compound	symmetry	method	computed band gap Eg [eV]
orthorhombic In₂TaAsO₈	Cmmm	HISS	3.87
normal spinel magnesium aluminum oxide	-	optB88-vdW	5.53